MACE-MPA-0 (machine-learned potential) predicts that MgCd4ZnSeS5 [#6] has a transverse speed of sound in a polycrystal of 1.991 km/s and an elastic Debye temperature of 227.1 K.
SevenNet-l3i5 (machine-learned potential) predicts that SnSi2GeO8 [#5] has a transverse speed of sound in a polycrystal of 2.640 km/s and an elastic Debye temperature of 335.9 K.